the aqueous oxidation of the Si-Si bond of SiH-Si under the dimer of a nine-atom cage cut from Si(100) and capped with H (a cluster model of silicon) by HO2⁻ (alternative path (not the lowest found) via multi-step oxidation, 3 extra explicit waters, 1 M etchant) was studied in r2SCAN-D4/SMD//B3LYP-D4 (remark: this method missed its lab check), where its activation free energy at 25 °C (largest rise from the reactants or any earlier minimum) equals 30.5 kJ mol⁻¹.

a T-phase (P42/nmc) HfO2 (101) film with 5 layers of metal ions and vacuum on both sides (Miller indices refer to a 3.6 × 3.6 × 5.2 Å cell, 4 O per 45 Å² cell on each surface replaced by 2 F each) was studied in r2SCAN+rVV10 (remark: the same calculation in HSE06 missed its lab check; it may have no barrier to the lower form; only metastable; the k-mesh can miss a band edge), where its average bulk-referenced IP of the two surfaces equals 9.79 eV.

A Ga atom (bonded to 5 O; 2.27 Å from the defect) at interstitial H (charge +1; as a hydroxyl; nearest metals Ga at 2.3 Å, Ga at 2.4 Å, Ga at 2.5 Å, In at 3.1 Å and In at 3.2 Å) in amorphous In-Ga mixed oxide with a molar In-to-Ga ratio of 1:5 was studied in LAK on r2SCAN geometries (remark: such values missed their lab check; a learned potential made the glass), where its nuclear quadrupole coupling constant C_Q of ⁷¹Ga equals -27.6 MHz.

Within ωB97M-V//ωB97X-D3(BJ), the dissociation of TaOF2 into TaF2 and O in the gas phase (remark: not checked against measurements; a ground state's spin is unsure) is found to have a bond cleavage energy at 0 K of 7.94 eV.